Computed values

r2SCAN+SOC predicts that A15 triniobium aluminide (-1% uniaxial strain along [001]) has a mean density of states in a window of roughly ±0.2 eV centred on EF of 1.406 states/eV per atom, a strain energy per atom of -0.145 meV/atom and a uniaxial tensile stress (negative in compression) of -0.805 GPa. r2SCAN+D3(BJ)-ATM gives MgLa4Ag2Zn in R-3m a mean density of states in a window of roughly ±0.2 eV centred on EF of 1.019 states/eV per atom.